Calculated properties

According to r2SCAN+D3(BJ), willemite-type Zn2GeO4 (remark: doubtful) has an orientationally averaged effective hole mass (harmonic average) of 3.413 m_0.

At the WC level, the (110) surface of chalcopyrite CuBSe2 [I-42d] (5.6 Å film) shows an EA of 4.30 eV.

At the PBEsol+SOC level, Co(Mg)^{0} in intermetallic MgTaRuCo [#216] (32-atom supercell) shows a density of electronic states g(E) within roughly 0.4 eV on either side of the Fermi level of 0.462 states/eV per atom, a total magnetization of the cell of 2.898 μ_B, a max. atomic spin moment m_s of 1.719 μ_B and a maximum absolute m_orb over all atomic sites of 0.143 μ_B.

According to r2SCAN, the (11-20) surface of Sn2GeSe3 [P3m1] (6.2 Å film) has a computed energy gap of 0.80 eV.